Within DFT-r2SCAN, SrPtUO6 (#163) is found to have an electron effective mass of 49.00 m_e.
Within r²SCAN+U, pyroxene LiGe2VO6 is found to have an electron effective mass of 26.00 m_e.
Ga2AmSe4 (#66) was studied in r²SCAN+rVV10, where its electron effective mass equals 0.33 m_e.
CsLaCdSe3 (Cmcm) was studied in r²SCAN+rVV10, where its electron effective mass equals 0.31 m_e.
(H3O)SO3F (#62) was studied in r²SCAN+rVV10, where its electron effective mass equals 0.57 m_e.
K2PuO3 (C2/m) was studied in DFT-r2SCAN, where its electron effective mass equals 13.00 m_e.
Within DFT-r2SCAN, Cs2V2O6·H2O (Pbcm) is found to have an electron effective mass of 7.60 m_e.
Rb3Ac3PaSe8 (#166) was studied in r²SCAN+rVV10, where its electron effective mass equals 6.60 m_e.
Within r²SCAN+rVV10, KSrNbSe4 (#11) is found to have an electron effective mass of 1.20 m_e.
Within r²SCAN+rVV10, Ge3Cl5F (#8) is found to have an electron effective mass of 0.83 m_e.
Within r²SCAN+U, LiMgMoCl6 (P-31c) is found to have an electron effective mass of 11.00 m_e.
Within DFT-r2SCAN, Sr5Ge2N6 (C2/c) is found to have an electron effective mass of 0.31 m_e.